Calculated properties

DFT-PBEsol gives In5PAs4 (R3m) a G_VRH of 27.34 GPa, a VRH Young's modulus of 70.80 GPa, an elastic stiffness c11 of 99.82 GPa, an elastic stiffness c12 of 39.56 GPa, an elastic stiffness c13 of 33.10 GPa and an elastic stiffness c33 of 106.6 GPa.